DFT results

Formula, Symmetry, Theory, Result
monoclinic Li₂TeO₃, "P2₁/c, No. 14", r²SCAN+rVV10, "max(⟨me*⟩, ⟨mh*⟩) 2.11 m₀; heavier-to-lighter carrier mean effective mass ratio 1.22"
Li2HfBr6, C2/m, r²SCAN+rVV10, "max(⟨me*⟩, ⟨mh*⟩) 1.92 m₀; heavier-to-lighter carrier mean effective mass ratio 1.17"
monoclinic NaLi₄ReO₆, "C2, No. 5", r²SCAN, "max(⟨me*⟩, ⟨mh*⟩) 4.45 m₀; heavier-to-lighter carrier mean effective mass ratio 1.85"
CsTaS3, P63mc, r²SCAN, "max(⟨me*⟩, ⟨mh*⟩) 1.79 m₀"
triclinic BaTeO₃, "P1̄, No. 2", r²SCAN, "max(⟨me*⟩, ⟨mh*⟩) 1.77 m₀; heavier-to-lighter carrier mean effective mass ratio 1.17"
rhombohedral Sr₂GaNbO₆, "R3̄m, No. 166", r²SCAN+rVV10, "max(⟨me*⟩, ⟨mh*⟩) 2.18 m₀; heavier-to-lighter carrier mean effective mass ratio 2.38"
tetragonal KAg₂SbS₄, "I4̄2m, No. 121", r²SCAN+rVV10, "max(⟨me*⟩, ⟨mh*⟩) 0.59 m₀"
SrP2, P21/c, r²SCAN, "max(⟨me*⟩, ⟨mh*⟩) 0.89 m₀"
antiperovskite Ca₃SbN, -, r²SCAN, "max(⟨me*⟩, ⟨mh*⟩) 0.32 m₀"
orthorhombic SrCuScSe₃, "Cmcm, No. 63", r²SCAN, "max(⟨me*⟩, ⟨mh*⟩) 0.78 m₀"
LiSr2SbO, P4/mmm, r²SCAN, "max(⟨me*⟩, ⟨mh*⟩) 0.19 m₀"
monoclinic HfS₃, "P2₁/m, No. 11", r²SCAN+rVV10, "max(⟨me*⟩, ⟨mh*⟩) 0.86 m₀"
cubic CuAl₅Se₈, "F4̄3m, No. 216", r²SCAN, "max(⟨me*⟩, ⟨mh*⟩) 1.13 m₀"
trigonal Mg₂CdAs₂, "P3m1, No. 156", r²SCAN+rVV10, "max(⟨me*⟩, ⟨mh*⟩) 0.42 m₀"
orthorhombic ZnBe₂I₄Cl₂, "Ibam, No. 72", r²SCAN+rVV10, "max(⟨me*⟩, ⟨mh*⟩) 1.48 m₀; heavier-to-lighter carrier mean effective mass ratio 1.26"
Ba2AuO3, C2/m, r²SCAN, "max(⟨me*⟩, ⟨mh*⟩) 0.58 m₀"
cubic NaScIn₂Cl₆, "Fm3̄m, No. 225", r²SCAN+rVV10, "max(⟨me*⟩, ⟨mh*⟩) 2.90 m₀; heavier-to-lighter carrier mean effective mass ratio 2.90"
tetragonal Na₂CaSbH, "P4/mmm, No. 123", r²SCAN+rVV10, "max(⟨me*⟩, ⟨mh*⟩) 0.46 m₀; contrast between electron and hole directions 1.6"
antiperovskite K₃OBr, -, r²SCAN+rVV10, "max(⟨me*⟩, ⟨mh*⟩) 1.83 m₀"
orthorhombic CsSnI₂Cl, "Pnma, No. 62", r²SCAN+rVV10, "max(⟨me*⟩, ⟨mh*⟩) 1.49 m₀"
triclinic NaCaIBr₂, "P1̄, No. 2", r²SCAN+rVV10, "max(⟨me*⟩, ⟨mh*⟩) 2.05 m₀; heavier-to-lighter carrier mean effective mass ratio 5.33"
orthorhombic CsNbB₂O₆, "Pmn2₁, No. 31", r²SCAN, "max(⟨me*⟩, ⟨mh*⟩) 2.42 m₀; heavier-to-lighter carrier mean effective mass ratio 2.22"
triclinic KCdGeAs₂, "P1̄, No. 2", r²SCAN+rVV10, "max(⟨me*⟩, ⟨mh*⟩) 0.90 m₀"
thortveitite-type Cd₂As₂O₇, -, r²SCAN, "max(⟨me*⟩, ⟨mh*⟩) 1.67 m₀; heavier-to-lighter carrier mean effective mass ratio 5.36"
orthorhombic CsGeIBr₂, "Cmcm, No. 63", r²SCAN+rVV10, "max(⟨me*⟩, ⟨mh*⟩) 0.13 m₀"
orthorhombic NaCdP, "Pnma, No. 62", r²SCAN, "max(⟨me*⟩, ⟨mh*⟩) 0.62 m₀"
cubic RbICl₂, "Pa3̄, No. 205", r²SCAN+rVV10, "max(⟨me*⟩, ⟨mh*⟩) 4.78 m₀; heavier-to-lighter carrier mean effective mass ratio 1.20"
α-TeO2, P41212, r²SCAN, "max(⟨me*⟩, ⟨mh*⟩) 2.39 m₀; heavier-to-lighter carrier mean effective mass ratio 2.21"
orthorhombic NaMgP, "Pnma, No. 62", r²SCAN, "max(⟨me*⟩, ⟨mh*⟩) 1.19 m₀"
2H-LiNbS₂, "P6₃/mmc, No. 194", r²SCAN, "max(⟨me*⟩, ⟨mh*⟩) 0.62 m₀"
orthorhombic SrSnS₃, "Pnma, No. 62", r²SCAN+rVV10, "max(⟨me*⟩, ⟨mh*⟩) 1.02 m₀"
SrCaPb2S4, P4/nmm, r²SCAN, "max(⟨me*⟩, ⟨mh*⟩) 0.31 m₀"